Q: What does PBE give for anti-PbCl2-type Cs2Se?
A: The volume is 46.5 Å³ per atom.

Task: estimate the PBE result for CuPt-ordered Ga2PAs [R3m].
Answer: volume 22.6 Å³ per atom

Q: What does vdW-DF-cx give for PbCdS2 [Cm]?
A: The volume is 23.0 Å³ per atom.

Q: What does PET-OMAD-S (machine-learned potential) give for Hg2SSe [Cm] ((001) biaxial strain, ε = +2.4%)?
A: The volume is 27.5 Å³ per atom.